According to PET-MAD-S 1.6 (machine-learned potential), ZrWO5 in I4mm, No. 107 (remark: without LO-TO splitting) has a highest phonon wavenumber at q = 0 (without LO–TO splitting) of 1031 1/cm.
According to PBEsol0, TaN in I41md, No. 109 (-1.5% biaxial strain in the (110) plane, other dimensions held) has a theoretical Eg of 1.52 eV. Experimentally, unstrained TaN (ε, hexagonal, P-62m) has a band gap of 0 eV (a metal, no gap).
According to MACE-MPA-0 (machine-learned potential), SrTl in Pm-3m (+2.4% biaxial strain in the (001) plane, other dimensions held) has a strain energy of 7.458 meV/atom and an average in-plane stress (tensile positive) of 1.361 GPa.
According to SCAN, AsAl2BN4 in Cm, No. 8 (at 6 GPa) has a theoretical Eg of 0.87 eV.
According to PBE0@PBE, cotunnite-type SrH2 in Pnma, No. 62 has a theoretical lowest direct bandgap of 5.671 eV.
According to PBE, RbCu3S2 in C2/m, No. 12 (on the lattice of KCu3S2) has a theoretical Eg of 0.65 eV.
According to PBE, Co3NiSi8 in Pmmm has a cell volume per atom of 12.9 Å^3/atom.
At the PBE+D3(BJ) level, BiTe in F-43m, No. 216 shows a mean density of states in a window of roughly ±0.2 eV centred on EF of 0.828 states/eV per atom, an average vF of 6.167 10⁵ m/s and a total energy with respect to the P-3m1 structure of 500.6 meV/atom.
According to PBE, Sr2TaSnO6 in P4/mmm, No. 123 (at 5 GPa) (remark: doubtful: the k-mesh, or the interpolation on it, may be too coarse) has a volume change of -4.896 %.
According to PBEsol, SiIn in Fm-3m, No. 225 has a D_calc of 5.573 g/cc, a mean distance to the closest neighbouring atom of 2.772 Å, a cell length a of 5.543 Å and a shortest In–X distance (X any atom) of 2.772 Å.
According to PBE, Li3VF6 in R-3, No. 148 has an E_f of -2.92 eV atom⁻¹.
At the PET-MAD-S 1.6 (machine-learned potential) level, GaBP2 in P3m1, No. 156 (remark: without LO-TO splitting) shows a highest phonon wavenumber at q = 0 (without LO–TO splitting) of 715 1/cm.